Simulation summary

Formula, Symmetry, Method, Atomic volume [Å³ per atom]
tetragonal TiSi5Mo2Ru4, #139, HSE06 hybrid DFT, 13.0